Computed values

Formula & Symmetry & Case & Method & Remark & Result \\
\hline
Al(IO3)3 & P6_3 & - & r²SCAN, static, by perturbation theory & - & static SHG d_max (parallel polarizations) 12.16 pm/V; powder-averaged static SHG coefficient 10.171 pm/V \\
LuIr7 & Fm-3m & - & r²SCAN, from the optical spectrum & - & Drude plasma frequency 7.32 eV \\
Cd2SnSiAs4 & I-4 & - & an optimally tuned hybrid (PBE-based, with a spin-orbit correction) & - & theoretical lowest direct band gap minus fundamental band gap from the optimally tuned hybrid 0.00 eV \\
HfCuCd2 & I4/mmm & - & the bands' velocities (r²SCAN, with PBEsol's spin-orbit correction) & - & bare plasma frequency from the r2SCAN functional, after any correction for spin-orbit effects 4.31 eV \\
LiSrIn4 & Cmcm & - & r2SCAN & - & volume per atom 26 Å³/atom \\
NaCl-type GaTe & - & - & isotropic Eliashberg theory in r²SCAN & - & isotropic Eliashberg T_c (r2SCAN) 3.4 K \\
Mo2Be & I4/mcm & (312) slab & r2SCAN & - & electron work function 4.5 eV \\
ZnIn2GeN4 & I-42m & (102) surface & r²SCAN+rVV10 & - & IP 5.3 eV \\
N2O & Pnma & - & HSE06+D3 & relaxed again to an a axis 7% longer than its try's & highest zone-centre vibrational wavenumber from HSE06, excluding the LO shift 2397 cm⁻¹; HSE06 Raman efficiency of the most intense line above 50 cm⁻¹ 309.6 10⁻⁹ per cm and steradian; strongest-peak-to-total Raman area ratio A_peak/A_total (HSE06) 49 %; total Raman dS/dΩ (HSE06, non-LO modes with ω > 50 cm⁻¹) 629.8 10⁻⁹ per cm and steradian \\
spinel CuIn5S8 & - & - & HSE06 with spin-orbit coupling & - & HSE06 direct–fundamental gap difference including SOC 0.09 eV; SOC-induced band gap narrowing (HSE06) 0.01 eV \\
MnTaO4 & P2/c & temperature: 300 & r2SCAN & without scattering by spins & maximum directional lattice thermal conductivity at 300 K from the Boltzmann transport equation with r2SCAN 10.57 W m-1 K-1; average LTC at 300 K excluding isotope scattering, from r2SCAN Boltzmann transport calculations 8.66 W m-1 K-1; lattice contribution to the thermal conductivity along a at 300 K (Boltzmann transport, r2SCAN functional) 9.12 W m-1 K-1; component of the lattice thermal conductivity tensor along b at 300 K (DFT-r2SCAN, BTE) 8.09 W m-1 K-1; lattice thermal conductivity κ_L in the c direction at 300 K from the phonon BTE with the r2SCAN functional 8.53 W m-1 K-1 \\
ordered ZnTe0.2Se0.8 & P3m1 & start: r²SCAN, carriers: electrons & G0W0@r²SCAN, with spin-orbit coupling where it matters, averaged at 300 K, over all directions & - & G0W0 avg. electron mass m* 0.146 m_0 \\
K2SnO3 & Pnma & - & derived from AMSET without the carriers' screening of phonons (r²SCAN's bands fitted to HSE06's, with spin-orbit coupling), and from the phonons' Boltzmann equation (r²SCAN+rVV10) & - & ZT_max (n-type, T = 900 K, κ_ph scaled from 300 K) 0.188 \\
PbBAsO5 & P3_1 & - & HSE06 & - & volume per atom 13 Å³/atom \\
pyrite-type PtBi2 & Pa-3 & - & the bands' velocities (r²SCAN, with PBEsol's spin-orbit correction) & - & ħω_p (r²SCAN) 2.08 eV \\
Fe3Pd13 & Amm2 & - & r2SCAN & - & net magnetization 0.9 μ_B/atom \\